Calculated properties

## La2FeCoSi2 (space group #115)
DFT (r2SCAN) results
density of states within about 0.4 eV of the Fermi energy: 0.487 states/eV per atom

## β-Si3N4, neutral nitrogen antisite on the silicon site (N_Si), 28-atom cell
DFT-LDA results
remark: doubtful
total magnetic moment per cell: 0.273 Bohr magnetons
maximum site-projected spin moment: 0.086 Bohr magnetons

## zinc-blende AlAs (space group F-43m), (110) surface, 10.1 Å film
PET-OMat-S (machine-learned potential) results
specific surface energy: 0.71 J m-2

## rutile MoO2 (001) surface (space group #136), 4.7 Å film
RPBE results
remark: doubtful: the cells may differ in a second way, such as a distortion that only some of them made, so their differences needn't come from the stated change
density of states within about 0.2 eV of the Fermi energy: 0.321 states/eV per atom
maximum site-projected spin moment: 0.057 Bohr magnetons

## GaAlS3 (space group C2/m)
HSE06@PBE results
calculated bandgap energy: 2.33 eV

## CaAgAs (space group #194)
DFT (r2SCAN) results
remark: doubtful: the gap is so narrow that the bands may be crossed or inverted
calculated smallest direct gap: 0.063 eV

## PbSnTe2 (space group #123)
DFT (r2SCAN) results
average volume per atom: 33.5 Å3/atom

## antifluorite Na2Se (110) surface (space group #225), 4.8 Å film
DFT (r2SCAN) results
⟨dNN⟩: 2.834 Å
vertical distance between the film's topmost and bottommost nuclei: 2.256 Å
closest atom–atom distance: 2.834 Å

## rutile TiO2, nitrogen substituting for oxygen (N_O), 1 in 16
DFT (r2SCAN) results
total magnetic moment per cell: 1 Bohr magnetons
maximum site-projected spin moment: 0.622 Bohr magnetons

## ordered Mg0.5Zn0.5O (space group #166)
DFT (PBEsol) results
average volume per atom: 9.5 Å3/atom

## NaLi2H3 (10-10) surface (space group #164), 10.5 Å film
DFT (PBEsol) results
electron affinity χ: 1.33 eV

## Cu2AlN2I (space group I-4m2)
DFT (PBE) results
density of states within about 0.2 eV of the Fermi energy: 0.255 states/eV per atom